First-principles data

spinel trizirconium tetranitride by r²SCANh -> calculated smallest direct band-gap energy Eg,dir 1.77 eV, theoretical density 5.77 g/cm3, E_compound − E_competing phases 44 meV atom⁻¹; vs experiment: Zr3N4 (cubic (c-Zr3N4), I-43d): band gap = 1.6 eV, density = 7.15 g/cm³